Simulation summary

| crystal | symmetry | case | theory | remark | result |
|---|---|---|---|---|---|
| amorphous HfO₂ with 6.7 OH/nm² | - | reaction O-[C4H12NSi]* + HfCpCl3 → O-Hf(C5H5)Cl2* + [C4H12NSi]Cl (HfCpCl3 = trichloro(cyclopentadienyl)hafnium) at a full inhibitor layer of bis(dimethylamino)dimethylsilane (bound by SiMe2(NMe2)2 + H* → SiC4H12N* + C2H7N; 1.7 per nm²), 1.19 nm² cell | ωB97M-V//r²SCAN+rVV10 | not checked against measurements; an unconfirmed saddle; one patch of a glass that a learned potential made | ΔETS (vs. separated reactants) 1.31 eV; transition-state energy relative to the adsorbed state 1.96 eV |
| cubic GaP | - | V(P) center, charge +2, spin 1/2, about C3v symmetry, nucleus: P with 4 Ga at 2.31 to 2.39 Å, 2.31 Å from the atom with the most spin, mean of 3 alike | DD-PBE0 on HSE06 geometries | this charge is never the stable one | spin-up minus spin-down electron count in the atom's Voronoi cell 0.016 electrons |
| bulk crystalline MnCl₂ | R-3m | etch reaction MnCl2(s) + NH3(g) → MnCl2(NH3)(g) | r²SCAN+rVV10 | - | overall ΔE per removed atom 1.22 eV |
| amorphous In-Zn oxide (In:Zn = 1:3) | - | O atom (neighbours Zn at 1.89 Å (which has 3 O), In at 2.09 Å (4 O), In at 2.13 Å (6 O); 3.0 Å from the defect) at an O vacancy holding one H (charge -1; as H on metal; the missing O was bonded to 1 In and 3 Zn; nearest metals Zn at 2.0 Å, Zn at 2.1 Å, Zn at 2.4 Å, In at 2.5 Å and Zn at 3.1 Å) | HSE06 on r²SCAN geometries | such values missed their lab check; a learned potential made the glass; it may ionize in a larger cell; metals trap two of the electrons, and in HSE06 such forms are almost never as stable as charge +1; includes a lasting rearrangement of the glass | ¹⁷O NMR quadrupolar coupling parameter C_Q 5.15 MHz; asymmetry parameter η of the electric field gradient tensor 0.72 |